crystal	space group	system	method	remark	magnetic moment [μ_B/atom]
VNbO4	C2/m	(001) surface, 12.5 Å film	r²SCAN	-	0.33
Cr4AuGeC2	P-6m2	(11-20) slab, 4.3 Å film	PBEsol	-	0.26
Co2Pt3NiCuAu	P-1	-	HSE06	-	0.71
RaIrPtO6	P312	-	mBEEF	-	0.32
MnFe4Al3	P4/mmm	(110) slab, 7.9 Å film	PBEsol	-	0.74
MgNbCo2	-	(110) film, about 11 Å thick, with In for the outermost Mg	PBEsol	-	0.01
Mn2FeSn	F-43m	(110) surface, 8.4 Å film	r²SCAN	-	2.57
CrMoPt6	P-6m2	-	r2SCAN+rVV10	-	0.41
D022 VAl3	I4/mmm	(100) slab, 3.7 Å film	PBEsol	-	0.39
Fe6Co5Ni	-	(10-10) thin film, about 10 Å thick ({211} on the underlying cubic axes), with Ru for the outermost Fe	HSE12s	doubtful: the cells may differ in a second way, such as a distortion that only some of them made, so their differences needn't come from the stated change	2.37
Fe4Ru8MgInGa2	I4/mmm	-	r²SCAN	-	0.77
AgTl2CrCl6	C2/m	(010) slab, 6.9 Å film	PBEsol	-	0.30
Gd2CCl	R-3m	(11-20) slab, 5.5 Å film	PBEsol	-	3.75
fluorite NpO2	-	(110) slab, 9.4 Å film	HSEsol	-	1.00
U2SbN2	P-3m1	(11-20) slab, 5.7 Å film	LDA	-	0.51
Mn2Fe3Ni2	C2/m	(100) slab, 14.8 Å film	HSE06	not the ground state	2.49